Calculated properties

The (Ge_Si + S_O) complex in alpha-quartz silica (charge 0, atom: S with 1 Si at 2.08 Å and 1 Ge at 2.14 Å, part of the defect) was studied in HSE06 ΔSCF on r2SCAN geometries (remark: such values missed their lab check, which had only other elements), where its S 2p binding energy minus that of sulfur substituting for oxygen in charge state 0 equals 0.34 eV.
The point defect W_Mo in molybdenite (molybdenum disulfide) (No. 194) (2H polytype, at the measured lattice, charge 0, atom: S with 1 W at 2.40 Å and 2 Mo at 2.41 Å, 2.4 Å from the defect) was studied in r2SCAN ΔSCF (remark: such values missed their lab check, which had only other elements), where its E_B(S 2p) − E_B(S 2p, perfect crystal) equals 0.06 eV, its initial-state contribution to the S 2p core-level shift relative to the perfect crystal equals 0.01 eV and its final-state relaxation contribution to the S 2p BE shift from the perfect-lattice value equals 0.05 eV.